Calculated properties

Q: What does r2SCAN+rVV10 give for Ga2Si5O13 (space group C2/c, No. 15)?
A: The shear modulus is 174 GPa and the Young's modulus is 437 GPa.

Q: What does DFT-r2SCAN give for Sc3B5Bi (space group P-6m2)?
A: The energy of formation is -0.77 eV per atom.

Q: What does DFT-r2SCAN give for MgSc8(SH)6Se2S8 (space group C2, No. 5)?
A: The electronic permittivity by r2SCAN is 5.25.

Task: estimate the DD-RSH-CAM with spin-orbit coupling result for GeSeS (space group I212121, No. 24).
Answer: computed band gap 3.16 eV

Q: What does r2SCAN+rVV10 give for Bi2GeTe4 (space group R-3m, No. 166)?
A: The bulk modulus is 32 GPa.

Q: What does DFT-r2SCAN give for the (105) surface of LiTa3Os4 (space group I4/mmm)?
A: The work function is 3.99 eV.

Task: estimate the r2SCAN+rVV10 result for CdBeTe2 (201) (space group P41212, No. 92).
Answer: surface energy 0.36 J/m²

Task: estimate the DFT-PBEsol result for Na2Ni3O7 (space group P-1, No. 2).
Answer: bulk modulus 79 GPa

Task: estimate the DFT-r2SCAN result for Cu3Hg4Ga (210) (space group P4/mmm, No. 123).
Answer: surface energy 0.36 J/m²

Q: What does r2SCAN, averaged at 300 K, over all directions give for RaGeO3 (space group R-3m)?
A: The mean hole mass is 3.70 mₑ.

Task: estimate the DFT-r2SCAN result for Sc4Hf3N8 (space group I4/mmm, No. 139).
Answer: density 7.55 g/cm³, energy above competing phases 115 meV/atom, cohesive energy 6.83 eV/atom and states at Fermi level 0.05 per eV per atom

Task: estimate the DFT-r2SCAN result for CaYO2 (0001) (space group R-3m, No. 166) (remark: on (0001), next to Ca).
Answer: energy of H2's fragments side by side in r2SCAN -1.90 eV

Task: estimate the r2SCANh result for AgHg2BSe4 (space group I-4).
Answer: computed least direct gap 0.62 eV, density 7.23 g/cm³ and energy above competing phases 41 meV/atom

Q: What does DFT-r2SCAN give for RbScO2 (space group P212121, No. 19)?
A: The energy of formation is -2.91 eV per atom.

Q: What does DFT-r2SCAN give for Y5Ni10Cu2 (space group Imm2, No. 44)?
A: The density is 7.23 g/cm³, the energy above competing phases is 25 meV/atom, the cohesive energy is 4.72 eV/atom and the states at Fermi level is 0.46 per eV per atom.

Q: What does r2SCAN, with faces that a learned potential relaxed and DFT didn't give for K2Si2O5 (space group I4/m)?
A: The formation energy of a 5 nm particle, from slabs that a learned potential relaxed and DFT didn't is -2.638 eV per atom.